We ran OFR2 on Se_Cl in YbH2O2Cl (#11) (1 in every 4 substituted) and found that its mean density of states in a window of roughly ±0.4 eV centred on E_F is 0.119 states/eV per atom.
When Mg14InSn (#123) is calculated with HSEsol, the mean density of states in a window of roughly ±0.4 eV centred on E_F is 0.359 states/eV per atom.
We ran r2SCAN+rVV10 on CoNi3Ge2Si2 (#38) and found that its mean density of states in a window of roughly ±0.4 eV centred on E_F is 0.234 states/eV per atom.
When Ga_Si (site 3 of 5) in VCoNi3Si7 (#38) (1 in every 14 substituted) is calculated with HSE12s, the mean density of states in a window of roughly ±0.4 eV centred on E_F is 0.177 states/eV per atom.
We ran r2SCAN meta-GGA on Zn_Mg in Mg4Rh7As6 (#229) (1 in every 8 substituted) and found that its mean density of states in a window of roughly ±0.4 eV centred on E_F is 0.337 states/eV per atom.
We ran vdW-DF-C09 on La2IrRu2Ni (C2/m) and found that its mean density of states in a window of roughly ±0.4 eV centred on E_F is 0.872 states/eV per atom.
We ran HSE03 on neutral V_Pt (site 1 of 3) in Pt5Sn (#65) (36-atom host supercell) and found that its mean density of states in a window of roughly ±0.4 eV centred on E_F is 0.601 states/eV per atom.
When neutral V_Ti in TiNb5C3 (#146) (36-atom host supercell) is calculated with r2SCAN+D3(BJ)+SOC, the mean density of states in a window of roughly ±0.4 eV centred on E_F is 0.564 states/eV per atom.